DFT results

crystal, system, method, remark, result
amorphous SiO2 with 4.1 OH per nm², "reaction [C2H3O2]* + Ru(dmpd)2 → dmpd* + [C2H3O2]Ru(dmpd) (Ru(dmpd)2 = bis(2,4-dimethylpentadienyl)ruthenium) at a full inhibitor layer of acetic acid (bound by AcOH + OH* → C2H3O2* + H2O; 3.4 per nm²), 1.45 nm² cell", ωB97M-V//r²SCAN+rVV10, not checked against measurements; one patch of a glass that a learned potential made; the by-product is still bonded; the slab has a lower form, reaction energy ΔEr from isolated reactants to the intermediate before by-product release 0.05 eV
the reaction BH2OC(CH3)(CHC(CH3)(O))* → BHOC(CH3)(CHC(CH3)(O))* + H* on Ru(0001), -, rev-vdW-DF2, not checked against measurements, ΔE_rxn (species adsorbed separately) -0.18 eV
CH3(ads) → CH2(ads) + H(ads) on Si-terminated tetragonal MoSi2(112), -, rev-vdW-DF2, not checked against measurements, ΔE_rxn (species adsorbed separately) 0.45 eV
dissociation of SiH3Br* into SiH2Br* and H* on the Si-terminated TiSi(210) surface (lattice parameters b < c < a), -, rev-vdW-DF2, not checked against measurements, ΔE_rxn (species adsorbed separately) 0.02 eV
reaction MoCp2* + O* → Mo(Cp)* + cyclo[CH(O)CHCHCHCH]* on Mo(110), -, RPBE//rev-vdW-DF2, this method puts whole depositions too far uphill, ΔE_rxn (species adsorbed separately) 1.80 eV
"borophosphosilicate glass (Si28B6P4O75, B:P:Si = 3:2:14)", "reaction P-O + NH3 → P-NH2 + H-O of one molecule with one P-O bond, avg. over 3 typical bond sites", PBE0-D3(BJ) on r²SCAN+rVV10 geometries, the same calculation in r2SCAN+rVV10 missed its lab check on reaction energies; the glass is a bond-switching model, reaction energy relative to the gas-phase molecule and the pristine glass (negative = exothermic) 0.03 eV
reaction Rh(MeCp)* + H* → Rh* + MeCpH* on Rh(111), MeCpH: 1-methylcyclopentadiene, r²SCAN+rVV10//rev-vdW-DF2, this method puts whole depositions too far uphill; the slab's lower magnetic state isn't used, ΔE_rxn (species adsorbed separately) 0.77 eV
OSG network (SiCOH) of composition Si27C18O45H54 with 1.5 silicon atoms per CH3 group, "reaction Si-O + H2S → Si-SH + H-O of one molecule with one Si-O bond, representative scissile bond of 1.63 Å, attacked Si center bearing 3 O and 1 C, departing O 2-fold coordinated by Si with a bond angle of 148°", r²SCAN+rVV10, this method missed its lab check on reaction energies; the glass is a bond-switching model, reaction energy relative to the gas-phase molecule and the pristine glass (negative = exothermic) 0.71 eV
"otherwise clean Si(001)-2×1, with its top layer of Ge", "reaction Si2H5* → SiH2* + SiH3* (decomposition of an adsorbed fragment; the group's SiH3 moves to a surface Ge atom that is three or more bonds from its site, and its Si atom bonds to a surface Ge atom that is two bonds from its site) at the two atoms of one dimer (Ge-Si2H5 and Ge-H), 2.36 nm² cell", rev-vdW-DF2//r²SCAN+rVV10, not checked against measurements, "best-site reaction energy to the product, among the sites sampled -0.35 eV"
fluorine-functionalized amorphous HfO2 at a coverage of 6.7 F/nm², "reaction SiMe3(NMe2) → SiMe3* + NMe2* (SiMe3(NMe2) = (dimethylamino)trimethylsilane), 1.19 nm² supercell", HSE06-D3(BJ)//r²SCAN+rVV10, not checked against measurements; one patch of a glass that a learned potential made; the slab has a lower form, "reaction energy with the products still adsorbed, referenced to the separated reactants -1.27 eV"
Si3H8* dissociation to SiH3SiH2* + SiH3* on TaSi2(10-12)-Si, -, rev-vdW-DF2, not checked against measurements, ΔE_rxn (species adsorbed separately) -1.30 eV
silicon-rich hydrogenated amorphous silicon nitride (SiN:H) with 13% H (modelled as Si52N56H16), "reaction Si-H + HF → Si-F + H2 of one molecule with one Si-H bond, at one 1.47 Å bond picked for a low transition state, with the attacked Si bonded to 1 H and 3 N, and the leaving H to 1 Si", r²SCAN on r²SCAN+rVV10 geometries, the same calculation in r2SCAN+rVV10 missed its lab check on reaction energies; the glass is a bond-switching model, "reaction energy (relative to the gas-phase molecule and pristine glass, by-product in the gas phase, negative if exothermic) -1.39 eV"
W(CH3)6* → W(CH3)5* + CH3* on Si-terminated tetragonal WSi2(112), -, rev-vdW-DF2, this method puts whole depositions too far uphill, ΔE_rxn (species adsorbed separately) -2.03 eV
surface dissociation step Al(CH3)3Cl* + * → Al(CH3)3* + Cl* on Al/Co-terminated CoAl(110), -, RPBE//rev-vdW-DF2, this method puts whole depositions too far uphill, ΔE_rxn (species adsorbed separately) -0.31 eV
SiH3SiH2SiH2* dissociation to SiH2SiH2* + SiH3* on Mo5Si3(110)-Si, -, rev-vdW-DF2, not checked against measurements; a bond is so stretched that an adsorbate may be little more than its pieces, ΔE_rxn (species adsorbed separately) -1.04 eV
amorphous Si3N4 with 4.3 NH2 and 4.3 NH per nm², "reaction hexyne → C6H10* (in which the surface's Si-N bond parts; hexyne = 3-hexyne), 1.16 nm² cell", r²SCAN+rVV10, not checked against measurements; its edge-sharing tetrahedra may be unusually reactive; one patch of a glass that a learned potential made; the reference surface relaxed to a lower form; the slab has a lower form; the surface rearranged as it relaxed, "ΔE, separated reactants → adsorbed products, annealed surface -1.77 eV"
reaction Ti(CH3C(CH3)O)* → Ti* + CH3C(CH3)O* on Si-terminated C49-TiSi2(021) (axes a < c < b), -, rev-vdW-DF2, this method puts whole depositions too far uphill; the surface itself rearranges, ΔE_rxn (species adsorbed separately) 0.70 eV
TiN(100) (clean surface), "reaction WF6 → WF5* + F* at a full inhibitor layer of butanethiol (bound by BuSH → C4H9S* + ½ H2; 5.6 per nm²), 1.78 nm² supercell", r²SCAN+rVV10, "not checked against measurements; other bonds change too; the inhibitors move aside, over an unknown barrier; the reference layer relaxed to a lower form", "reaction energy with the products still adsorbed, referenced to the separated reactants -0.53 eV"
C2H5* → CH3* + CH2* on Al/Sc-terminated Al3Sc(111), -, r²SCAN+rVV10//rev-vdW-DF2, not checked against measurements, ΔE_rxn (species adsorbed separately) -0.33 eV
the reaction CH3NH2* → CH2NH2* + H* on Ru/Si-terminated CsCl-type RuSi(110), -, rev-vdW-DF2, not checked against measurements, ΔE_rxn (species adsorbed separately) 0.53 eV
dissociation of adsorbed cyclo[C(CH2CH3)(SiCl)CHCHCHCH] into adsorbed EtCp and SiCl on the Si-terminated IrSi(011) surface (lattice parameters b < a < c), -, rev-vdW-DF2, not checked against measurements, ΔE_rxn (species adsorbed separately) 0.16 eV
surface reaction IrF3_ads → IrF2_ads + F_ads on single-crystal Ir(111), -, RPBE//rev-vdW-DF2, this method puts whole depositions too far uphill, ΔE_rxn (species adsorbed separately) 0.02 eV
*CH2NH → *CHNH + *H on theta-CuAl2(001) (Al-terminated), -, rev-vdW-DF2, not checked against measurements, ΔE_rxn (species adsorbed separately) 0.88 eV
"amorphous WO3 surface bearing 4.1 OH groups per square nanometer, a model of the native oxide on W metal", "reaction Hf(NO3)4 → Hf(NO3)3* + NO3*, 1.46 nm² supercell", ωB97M-V//r²SCAN+rVV10, not checked against measurements; one patch of a glass that a learned potential made, "ΔE, separated reactants → adsorbed products, annealed surface -1.13 eV"